DFT results

the reaction cyclo[C(O)CHCHCHCHCH]* → CHCHCHCHCHCO* on Rh(100) / rev-vdW-DF2 (remark: not checked against measurements) / reaction energy with each species adsorbed separately 0.28 eV
Al₃O₃N glass, reaction Al-O + HBr → Al-Br + H-O of one molecule with one Al-O bond, at one Al–O bond (1.74 Å) chosen for its low-lying transition state, where the attacked Al has 2 O and 2 N neighbors and the leaving O has 3 Al, at 90° and 124° to the bond / r2SCAN+rVV10 (remark: this method missed its lab check on reaction energies; a learned potential made the glass; other bonds change too; the search is unsure in glasses with a metal; the molecule falls apart with no barrier; the attacked bond doesn't fully break) / energy of reaction from the separated gas molecule and glass, negative when energetically favored 1.02 eV
HCOOH* + F* → HCOO* + HF* on Ir(100) / optB88-vdW//rev-vdW-DF2 (remark: not checked against measurements) / reaction energy with each species adsorbed separately -0.33 eV
β-Si₃N₄(0001) with 6.0 × 10^14 cm⁻² NH₂ and 6.0 × 10^14 cm⁻² NH, etch step (*N)2SiF2 + HCl(g) → (*N)SiClF2 + *NH (HCl breaking the Si-N back bond; once the site has reacted with 1 HF; the site also has a dative bond to *NH2), surface unit cell of 1.50 nm² / ωB97M-V//r2SCAN+rVV10 (remark: not checked against measurements; other bonds change too) / E_rxn at the lowest-energy site found, separated reactants → product -1.06 eV
reaction AlH(CH3)2* → Al(CH3)2* + H* on Al-terminated γ-TiAl(110) precovered with 4.4 N(CH3)2 per nm², 1.37 nm² surface supercell / optB88-vdW//rev-vdW-DF2 (remark: this method puts whole depositions too far uphill; the layer rearranges into a higher form than its reference, and a lower one may exist; an adsorbed state may be short-lived) / reaction energy with each species adsorbed separately -0.98 eV
amorphous SiO₂ surface bearing 4.1 OH per square nanometre, etch step (*O)SiF3 + HCl(g) + H2O(g) → *OH + H2O(g) + SiClF3(g) (HCl breaking the last Si-O back bond, with H2O as the proton's relay; once the site has reacted with 2 HF), bonded neighbors of one Si in the initial state: F (1.56 Å), F (1.57 Å), F (1.57 Å), O (1.60 Å), lateral cell area 1.45 nm² / rev-vdW-DF2//r2SCAN+rVV10 (remark: not checked against measurements; one patch of a glass that a learned potential made; one site of one small amorphous model; the surface is metastable, as it has a lower form) / net reaction energy including product desorption, relative to the separated reactants 0.25 eV / reaction energy to the adsorbed products, referenced to the separated reactants, excluding desorption -0.34 eV / energy to desorb both gaseous products 0.59 eV
borophosphosilicate glass with a 3:2:14 molar ratio of boron to phosphorus to silicon (model composition Si₂₈B₆P₄O₇₅), reaction Si-O + HCl → Si-Cl + H-O of one molecule with one Si-O bond, representative scissile bond of 1.61 Å, attacked Si center 4-fold coordinated by O, departing O 2-fold by Si with a bond angle of 150° / r2SCAN on r2SCAN+rVV10 geometries (remark: the same calculation in r2SCAN+rVV10 missed its lab check on reaction energies; the glass is a bond-switching model) / energy of reaction from the separated gas molecule and glass, negative when energetically favored 1.21 eV
the reaction Cu(hfac)(vtms)* → Cu(CF3C(O)CC(CF3)O)(vtms)* + H* on Al/Cu-terminated η2-CuAl(001) (axes b < c < a), hfac: hexafluoroacetylacetonate, vtms: vinyltrimethylsilane, SiC5H12 / RPBE//rev-vdW-DF2 (remark: this method puts whole depositions too far uphill) / reaction energy with each species adsorbed separately 0.79 eV
Ge(100)-(2×1) saturated with coadsorbed OH and H (one of each per dimer, OH in a same-side arrangement along the row), etch step (*Ge)2(*GeH)Ge(OH) + HBr(g) → (*Ge)(*GeH)GeBr(OH) + *GeH (HBr breaking the Ge-Ge back bond), at the Ge coordinated before reaction to one O (1.80 Å) and three Ge (2.44, 2.45, 2.52 Å), the 2.44 Å bond breaking, 1.28 nm² cell / HSE06-D3(BJ)//r2SCAN+rVV10 (remark: not checked against measurements) / energy of the product state with respect to the non-interacting reactants -0.38 eV
the reaction Ti(CH3)Cl3* → Ti(CH2)Cl3* + H* on Si/Ti-terminated Ti5Si3(0001) / rev-vdW-DF2 (remark: this method puts whole depositions too far uphill; the program warned about an electronic state) / reaction energy with each species adsorbed separately -1.27 eV
reaction CHCCHC* → 2 CHC* on Ni/Si-terminated NiSi(010) (axes b < a < c) / r2SCAN+rVV10//rev-vdW-DF2 (remark: not checked against measurements; the surface itself rearranges) / reaction energy with each species adsorbed separately 0.36 eV
dissociation step *SiI₃CH₂CHCH₂ → *CH₂CHCH₂ + *SiI₃ on the (110) facet of CoSi₂ terminated by both Co and Si / r2SCAN+rVV10//rev-vdW-DF2 (remark: not checked against measurements) / reaction energy with each species adsorbed separately -0.93 eV
the reaction CH3O* → HCHO* + H* on Al-terminated NiAl(100) / RPBE//rev-vdW-DF2 (remark: not checked against measurements) / reaction energy with each species adsorbed separately 0.07 eV
the reaction AlF* + H* → Al* + HF* on Al-terminated Ni2Al3(10-11) / optB88-vdW//rev-vdW-DF2 (remark: this method puts whole depositions too far uphill) / reaction energy with each species adsorbed separately 2.07 eV
hydroxylated monoclinic HfO2(001), with 7.6 bridging OH per nm², reaction O-H* + O-ZnEt* → (O)2Zn* + C2H6 (later ligand exchange; following O-H* + ZnEt2 → O-ZnEt* + C2H6; the grafted Zn is bonded to two O and one OH of the surface), 1.06 nm² cell / r2SCAN+rVV10 (remark: not checked against measurements) / energy of reaction including desorption of the gaseous product 1.24 eV / reaction energy, separated-product limit, at the best site found 0.78 eV
the reaction Pt(MeCp)* + O* → Pt(cyclo[C(CH2)CHCHCHCH])* + OH* on Pt(111) / r2SCAN+rVV10//rev-vdW-DF2 (remark: this method puts whole depositions too far uphill; an adsorbate's ring lies on the surface, and has nearly left its metal) / reaction energy with each species adsorbed separately -0.20 eV
loss of one H atom from adsorbed SiH₃CH₃ to the surface, forming SiH₂CH₃* and H*, on Si-terminated Mo₅Si₃(110) / RPBE//rev-vdW-DF2 (remark: not checked against measurements) / reaction energy with each species adsorbed separately -0.69 eV
H elimination from adsorbed cyclo[C(CH₃)(SiH₃)CHCHCHCH] to cyclo[C(CH₃)(SiH₂)CHCHCHCH]* and H* on the ZrSi₂(021) surface terminated by Si (axes c < a < b) / optB88-vdW//rev-vdW-DF2 (remark: not checked against measurements) / reaction energy with each species adsorbed separately -0.91 eV
reaction Ru(chd)(CO)* → Ru(chd)* + CO* on Ru/Si-terminated CsCl-type RuSi(110) precovered with 14.4 Si per nm², 0.97 nm² cell, chd: 1,3-cyclohexadiene / optB88-vdW//rev-vdW-DF2 (remark: this method puts whole depositions too far uphill; the surface itself rearranges; an adsorbed state may be short-lived) / reaction energy with each species adsorbed separately 0.37 eV
splitting of surface-bound HCl into adsorbed chlorine and hydrogen atoms on Al/Ru-terminated RuAl(110) / rev-vdW-DF2 (remark: not checked against measurements) / reaction energy with each species adsorbed separately -1.66 eV
elementary step cyclo[CH(SiH₂)CHCHCHCH]* → C5H5* + SiH₂* on HfSi(210) (Si termination, cell axes b < c < a) / RPBE//rev-vdW-DF2 (remark: not checked against measurements) / reaction energy with each species adsorbed separately -1.02 eV
2×1-reconstructed Si(001) with rebonded SB steps, otherwise H-terminated, reaction SiCl3* + H* → SiCl2* + HCl(g) (elimination from an adsorbed fragment; the group's Cl leaves with the other site's H, and its Si atom bonds to that site) at two neighbouring rebonded atoms at a step's foot (Si-SiCl3 and Si-H), surface cell area 4.73 nm² / HSE06-D3(BJ)//r2SCAN+rVV10 (remark: not checked against measurements) / overall reaction energy, products separated 2.03 eV
reaction Ru(chd)(CO)3* + O* → Ru(chd)(CO)2* + CO2* on Ru(10-15), chd: 1,3-cyclohexadiene / rev-vdW-DF2 (remark: this method puts whole depositions too far uphill) / reaction energy with each species adsorbed separately -0.41 eV
HCOOH* + Br* → HCOO* + HBr* on W(110) / RPBE//rev-vdW-DF2 (remark: not checked against measurements) / reaction energy with each species adsorbed separately 1.34 eV
CH₃C(CH₂)CH₃* → CH₃C(CH)CH₃* + H* on D0₂₃-ZrAl₃(110), Al-terminated / RPBE//rev-vdW-DF2 (remark: not checked against measurements) / reaction energy with each species adsorbed separately 0.00 eV
reaction SiH4* → SiH3* + H* on Si-terminated PtSi(011) (axes b < a < c) precovered with 3.8 CH2CHCH2 per nm², 1.58 nm² surface supercell / rev-vdW-DF2 (remark: not checked against measurements) / reaction energy with each species adsorbed separately -0.49 eV
(100) surface of HfF₄, ligand transfer F* + SiI4 → I* + SiFI3, which hands I to a top Hf atom (originally bonded to 6 F), surface unit cell of 1.52 nm² / RPBE//r2SCAN+rVV10 (remark: not checked against measurements; the product has a lower form) / net reaction energy including product desorption, relative to the separated reactants 0.56 eV / energy of the desorbed gaseous product relative to its adsorbed state -0.30 eV
MgSiO₃ glass, reaction Mg-O + HCl → Mg-Cl + H-O of one molecule with one Mg-O bond, at a representative 2.35 Å Mg–O bond, with the attacked Mg coordinated by 6 O, and the leaving O by 1 Si and 3 Mg at 79°, 113° and 126° to that bond / rev-vdW-DF2 on r2SCAN+rVV10 geometries (remark: the same calculation in r2SCAN+rVV10 missed its lab check on reaction energies; a learned potential made the glass; other bonds change too; the search is unsure in glasses with a metal; the molecule splits at another bond first) / energy of reaction from the separated gas molecule and glass, negative when energetically favored 1.08 eV
diamond(110) otherwise covered with H, reaction SiH3* → SiH2* + H* (decomposition of an adsorbed fragment; the group's H moves to a surface C atom that is bonded to its site) at two bonded surface atoms (C-SiH3 and bare C), 1.07 nm² surface cell / rev-vdW-DF2//r2SCAN+rVV10 (remark: not checked against measurements; the reference surface relaxed to a lower form) / reaction energy ΔE -0.17 eV
(01-12) surface of α-AlF₃ at its pentacoordinate site, ligand transfer F* + NbCl5 → Cl* + NbFCl4, which hands Cl to a top Al atom (originally bonded to 5 F), surface unit cell of 1.92 nm² / rev-vdW-DF2//r2SCAN+rVV10 (remark: not checked against measurements; the ligand ends on another atom) / energy change from the most tightly bound state found to the separated products 1.83 eV
the reaction Hf(N(CH3)2)3(NH2)(Cp)* → Hf(HN(CH3)2)(N(CH3)2)2Cp(NH)* on Hf/N-terminated HfN(100) / RPBE//rev-vdW-DF2 (remark: this method puts whole depositions too far uphill) / reaction energy with each species adsorbed separately -0.45 eV
amorphous Ta₂O₅ with an areal OH density of 4.7 groups/nm², reaction O-H* + O-TaCl4* → (O)2TaCl3* + HCl (later ligand exchange; following O-H* + TaCl5 → O-TaCl4* + HCl; the grafted Ta is bonded to one O of the surface; one surface proton has also moved), surface cell area 1.27 nm² / RPBE//r2SCAN+rVV10 (remark: not checked against measurements; may be largely strain; one patch of a glass that a learned potential made) / overall reaction energy, products separated 0.50 eV / reaction energy ΔE before by-product desorption, products adsorbed 0.50 eV